First-principles data

## 4H-SiC, substitutional titanium on the silicon site, 4H polytype, charge -1, spin 1/2, on the quasi-cubic site of Si, about C1 symmetry, nucleus: Si with 4 C at 1.84 to 1.90 Å, 3.18 Å from the atom with the most spin, the higher in isotropic coupling's size of 2 such
PBEsol on HSE06 geometries results
remark: not fully relaxed; sensitive to the k-mesh; rough, as it's sensitive to the k-mesh; the isotropic part lacks core polarization
²⁹Si Fermi contact term: -36.6 MHz
axial component b of the ²⁹Si hyperfine tensor (A∥ = a + 2b): -1.49 MHz

## zircon-type HfSiO$_{4}$, substitutional boron on the silicon site, charge +1, spin 1, about C2v symmetry, nucleus: Si with 4 O at 1.62 to 1.63 Å, 3.53 Å from the atom with the most spin, mean of 2 alike
PBEsol on HSE06 geometries results
remark: a lower, rearranged state exists; another electronic state than HSE06's; the isotropic part lacks core polarization
²⁹Si Fermi contact term: 0.85 MHz
axial component b of the ²⁹Si hyperfine tensor (A∥ = a + 2b): -0.18 MHz

## quartz (SiO$_{2}$) in P3$_{2}$21, substitutional germanium on the silicon site, charge -1, spin 1/2, about C1 symmetry, nucleus: Si with 4 O at 1.58 to 1.63 Å, 3.22 Å from the atom with the most spin
r2SCAN on HSE06 geometries results
remark: a lower, rearranged state exists; the isotropic part lacks core polarization
²⁹Si Fermi contact term: -27.3 MHz
axial component b of the ²⁹Si hyperfine tensor (A∥ = a + 2b): -1.21 MHz

## diamond cubic Si in Fd-3m, interstitial Zr, charge 0, spin 1, about C3v symmetry, nucleus: Si with 4 Si at 2.31 to 2.35 Å, 4.84 Å from the atom with the most spin, mean of 3 alike
hybrid DFT (HSE06) results
remark: the ground state is unsure; not fully relaxed; the isotropic part lacks core polarization
²⁹Si Fermi contact term: -14.9 MHz
axial component b of the ²⁹Si hyperfine tensor (A∥ = a + 2b): -0.54 MHz

## zinc-blende SiGe, substitutional copper on the silicon site, an ordered alloy, charge 0, spin 1/2, about Cs symmetry, nucleus: Si with 4 Ge at 2.40 Å, 6.07 Å from the atom with the most spin
r2SCAN on HSE06 geometries results
remark: not the lowest state that a search found; not HSE06's ground state; probably depends on the cell's size; a mean over unlike nuclei or directions; sensitive to the k-mesh; the isotropic part lacks core polarization
²⁹Si Fermi contact term: -7.83 MHz
axial component b of the ²⁹Si hyperfine tensor (A∥ = a + 2b): -2.05 MHz

## beta-Si$_{3}$N$_{4}$, substitutional germanium on the silicon site neighboring interstitial hydrogen, charge 0, spin 1/2, about Cs symmetry, nucleus: Si with 4 N at 1.71 to 1.74 Å, 2.91 Å from the atom with the most spin, mean of 2 alike
r2SCAN on HSE06 geometries results
remark: this charge is never the stable one; the isotropic part lacks core polarization
²⁹Si Fermi contact term: 5.02 MHz
axial component b of the ²⁹Si hyperfine tensor (A∥ = a + 2b): -0.50 MHz

## Si2N2O in Cmc21, O on N's site next to a vacancy of N, charge -1, spin 1/2, about C1 symmetry, nucleus: Si with 1 O at 1.65 Å, 2 N at 1.75 to 1.77 Å and 1 Si at 2.25 Å, 2.25 Å from the atom with the most spin
hybrid DFT (HSE06) results
remark: the isotropic part lacks core polarization
²⁹Si Fermi contact term: 23.5 MHz
axial component b of the ²⁹Si hyperfine tensor (A∥ = a + 2b): -2.98 MHz